Calculated properties

According to CCSD(T)//ωB97X-D3(BJ), gaseous BCl2(NHtBu) (name: (tert-butylamino)dichloroborane) (remark: not checked against measurements; the ion is at best metastable) has an anion vertical detachment energy of 1.08 eV.

According to B2GP-PLYP-D3(BJ)//ωB97X-D3(BJ), gaseous AlCl2(iPr-amd) (name: dichloro(N,N'-diisopropylacetamidinato)aluminium) (remark: not checked against measurements; the ion is at best metastable) has an anion vertical detachment energy of 1.08 eV.

At the r²SCAN-D4//ωB97X-D3(BJ) level, gaseous Co(CO)2(NO)(OH2) (name: aquadicarbonyl(nitrosyl)cobalt) (remark: not checked against measurements; an electronic state is unsure) shows an anion vertical detachment energy (the anion is in loosely held pieces) of 2.61 eV.

According to CCSD(T)//ωB97X-D3(BJ), gaseous CuCl(PMe3) (name: chloro(trimethylphosphine)copper) (remark: not checked against measurements; the ion is at best metastable) has an anion vertical detachment energy of 0.37 eV.

At the ωB97M-V//ωB97X-D3(BJ) level, gaseous Se(NH2)(OtBu) (name: amido(tert-butoxo)selenium) (remark: not checked against measurements; spin-contaminated) shows an anion vertical detachment energy of 2.15 eV.

According to B2GP-PLYP-D3(BJ)//ωB97X-D3(BJ), gaseous Cr(CO)5(NCMe) (name: (acetonitrile)pentacarbonylchromium) (remark: not checked against measurements; spin-contaminated) has an anion vertical detachment energy (the anion is in loosely held pieces) of 2.41 eV.